First-principles data

crystal & space group & system & method & calculated smallest direct gap [eV] \\
\hline
GaAl₅P₅As & #156 & -3.6% biaxial strain in the (0001) plane, other dimensions held & LDA & 1.950 \\
3R-copper indium oxide & - & -0.5% uniaxial strain along [1-100] & PBEsol & 0.691 \\